Calculated properties

With r²SCAN, we obtain for Li$_{2}$CdSiSeSTe$_{2}$ in Cm an ω$_{max}$(Γ) of the simulation cell of 468.0 cm⁻¹ and an energy relative to the composition-weighted average of Li$_{2}$CdSiSe$_{2}$Te$_{2}$ and Li$_{2}$CdSiS$_{2}$Te$_{2}$ in their Fmm2 forms of -1.249 meV/atom.
Calculations on the barium thallium tantalum oxide Ba$_{2}$TlTaO$_{6}$ in Fm-3m with HSEsol yield an ω$_{max}$(Γ) of the simulation cell of 846.5 cm⁻¹.
With rVV10, we obtain for AlClI$_{2}$ in P1 an ω$_{max}$(Γ) of the simulation cell of 337.0 cm⁻¹.
Calculations on the magnesium cadmium selenide Mg$_{5}$CdSe$_{6}$ in Cm with PET-OMat-S (machine-learned potential) yield an ω$_{max}$(Γ) of the simulation cell of 291.5 cm⁻¹ and an energy relative to the composition-weighted average of CdSe and MgSe in their F-43m forms of 0.136 meV/atom.
Calculations on the magnesium lutetium oxide MgLu$_{3}$O in R-3m (fixed MgGd$_{3}$O cell) with MACE-MPA-0 (machine-learned potential) yield an ω$_{max}$(Γ) of the simulation cell of 230.2 cm⁻¹.
Calculations on MgCd3Se4 in P-42m (on the lattice of MnCd3Se4) with MACE-MPA-0 (machine-learned potential) yield an ω$_{max}$(Γ) of the simulation cell of 277.6 cm⁻¹.
With MACE-MPA-0 (machine-learned potential), we obtain for TaSi2 in Fddd an ω$_{max}$(Γ) of the simulation cell of 360.4 cm⁻¹.
Calculations on SeO$_{3}$ in R-3c with PBEsol yield an ω$_{max}$(Γ) of the simulation cell of 670.8 cm⁻¹.
With r²SCAN, we obtain for LiCa$_{2}$PSe in P4/mmm an ω$_{max}$(Γ) of the simulation cell of 712.3 cm⁻¹.
Calculations on Hg$_{2}$SSe in P-4m2 with AM05 yield an ω$_{max}$(Γ) of the simulation cell of 252.9 cm⁻¹.
With PBEsol, we obtain for RbKPo in I-4m2 an ω$_{max}$(Γ) of the simulation cell of 109.0 cm⁻¹ and an energy relative to the composition-weighted average of K$_{2}$Po and Rb$_{2}$Po in their Fm-3m forms of 5.789 meV/atom.
Calculations on BaCaLaNbO$_{6}$ in Cm with PBEsol yield an ω$_{max}$(Γ) of the simulation cell of 743.1 cm⁻¹.
With MACE-MPA-0 (machine-learned potential), we obtain for FeBe$_{3}$ intermetallic in P4/mmm (uniaxial strain ε = -1.6% along [110]) (remark: not the ground state) an ω$_{max}$(Γ) of the simulation cell of 604.3 cm⁻¹, a strain energy E$_{s}$ of 1.519 meV/atom and a tension-positive uniaxial stress of -3.929 GPa.
With PBEsol, we obtain for NiPdIn4 in P4/mmm an ω$_{max}$(Γ) of the simulation cell of 188.4 cm⁻¹ and an energy relative to the composition-weighted average of PdIn$_{2}$ and NiIn$_{2}$ in their Fm-3m forms of 2.311 meV/atom.
Calculations on Au$_{5}$Zn intermetallic in P2/m with PET-MAD-S 1.6 (machine-learned potential) yield an ω$_{max}$(Γ) of the simulation cell of 150.2 cm⁻¹.
Calculations on Cd$_{3}$Te$_{2}$Se in Cm with bond-order (force field) yield an ω$_{max}$(Γ) of the simulation cell of 211.8 cm⁻¹ and an energy relative to the composition-weighted average of CdSe and CdTe in their R3m forms of 10.57 meV/atom.